HSE06 on r²SCAN geometries predicts that a Ga atom (bonded to 5 O; 3.76 Å from the defect) at an O vacancy holding one H (charge +1; as H on metal; the missing O was bonded to 2 Ga and 1 Zn; nearest metals Ga at 1.8 Å, Zn at 1.9 Å, Ga at 2.6 Å, Ga at 2.7 Å and Ga at 3.7 Å) in amorphous multicomponent oxide with In, Ga and Zn cations in a mole ratio of 2:1:1 (remark: such values missed their lab check; a learned potential made the glass) has a ⁷¹Ga QCC (C_Q) of 9.8 MHz.
PW6B95-D3(BJ)//ωB97X-D3(BJ) gives the reactant complex of the gas-phase protolysis Ir(MeCp)(cod) + HCl → Ir(cod)Cl + MeCpH (singlet; MeCpH: 1-methylcyclopentadiene, cod: 1,5-cyclooctadiene) (remark: not checked against measurements) an enthalpy change from the free reactants at 298 K of -31.3 kJ/mol.
RPBE-D3(0) on r²SCAN+rVV10 geometries predicts that one Ne atom on free-standing monolayer h-BN with a four-atom hole (one N and its three neighbours) whose 6 rim atoms are replaced by O (remark: r2SCAN+rVV10 missed its lab check on the few such cases measured; partly strain, at r2SCAN+rVV10's lattice constant) has a potential energy at the permeation saddle point relative to infinite gas–sheet separation of 0.406 eV and a penetration barrier relative to the physisorption minimum of 0.438 eV.
scalar-relativistic MP2 predicts that an isolated pair of neutral C and Ba atoms (lowest electronic state found, relative to the separate atoms) (remark: not checked against measurements) has an interaction potential at an internuclear distance of 0.15 Å of 10867.6 eV, an interaction potential at an internuclear distance of 0.2 Å of 6256.8 eV, an interaction potential at an internuclear distance of 0.25 Å of 3865.1 eV, an interaction potential at an internuclear distance of 0.3 Å of 2547.0 eV, an interaction potential at an internuclear distance of 0.35 Å of 1774.5 eV and an interaction potential at an internuclear distance of 0.4 Å of 1282.9 eV.
PBE0-D3(BJ)/SMD//B3LYP-D4 predicts that the aqueous cleavage of the Si-N bond of SiCl(OH)2-NHSiH3 (a cluster model of nitride with leftover Cl) by HF (3 further explicit waters, etchant at 1 mol/L, associative path) (remark: this method missed its lab check; ωB97M-V's Si-N barriers are far below those from measured etch rates) has a Gibbs energy of activation at 25 °C taken as the largest increase from the reactants or any preceding minimum of 44.7 kJ/mol and a log10 of the pseudo-first-order Eyring rate constant per bond in s⁻¹ at 25 °C and 1 mol/L etchant of 5.0.
ωB97M-V//ωB97X-D3(BJ) gives the reaction RuHF2(g) → RuHF(g) + F(g) (remark: not checked against measurements; a ground state's spin is unsure) a bond dissociation energy at 0 K of 4.80 eV.
rev-vdW-DF2 gives solid Co(C8H12)(C9H7) (C8H12 has SMILES CC1=C(C)C(C)=C1C, C9H7 has SMILES c1cc[c-]2cccc2c1) (molecular solid, space group P21, 2 formula units in the primitive cell) (remark: this method missed its lab check on differences between like compounds; probably too high, as the crystal has no thermal expansion or disorder; a very soft mode may overstate the entropy and pressure) a sublimation entropy ΔS_sub at 298 K and 1 bar of 224 J/(mol K).
r²SCAN+rVV10 predicts that the ligand transfer Cl* + H(Me2amd) → Me2amd* + HCl (Me2amd = N,N'-dimethylacetamidinate), which hands Me2amd to a top Cu atom (originally bonded to 3 Cl) on CuCl surface with (110) orientation (surface unit cell of 1.60 nm²) (remark: the product has a lower form; the whole slab distorted, so it may not be the real surface) has a new nitrogen–copper bond length in the product of 1.98 Å.